Simulation summary

At the PBEsol on HSE06 geometries level, the Si-vacancy pair (Si_B–V_N) in h-BN (P63/mmc) (at the measured lattice, charge +1, spin 1/2, about C2 symmetry, nucleus: N with 2 B at 1.44 to 1.47 Å and 1 Si at 1.71 Å, 2.83 Å from the atom with the most spin, mean of 2 alike) shows a ¹⁴N Fermi contact hyperfine constant of 5.26 MHz, a ¹⁴N anisotropic hyperfine constant b (A∥ = a + 2b) of 1.55 MHz, an e²Qq/h (¹⁴N) of 0.57 MHz and a spin density integrated over the atom's Voronoi cell of 0.025 electrons. At the PBEsol on HSE06 geometries level, the Li-Mg pair (Li_Al–Mg_Al) in AlN (charge 0, spin 3/2, about Cs symmetry, nucleus: N with 3 Al at 1.89 to 1.92 Å and 1 Li at 2.12 Å, 3.46 Å from the atom with the most spin, mean of 2 alike) shows a ¹⁴N Fermi contact hyperfine constant of 4.05 MHz, a ¹⁴N anisotropic hyperfine constant b (A∥ = a + 2b) of 8.44 MHz, an e²Qq/h (¹⁴N) of 3.90 MHz and a spin density integrated over the atom's Voronoi cell of 0.561 electrons.